Computed values

In4P3As [P3m1], (11-20) surface, 10.5 Å film | PBEsol+D3(BJ) | ionization energy: 5.18 eV
ZrSe2Br2 [P-1], sheet, 1 layer | SCAN+rVV10 | ionization energy: 6.14 eV